DFT results

Q: What does r²SCAN+rVV10 give for trigonal PtTe2(0001) on cubic Dy2O3(110) (remark: this method failed a lab check: work of separation)?
A: The W_sep is 0.49 J/m².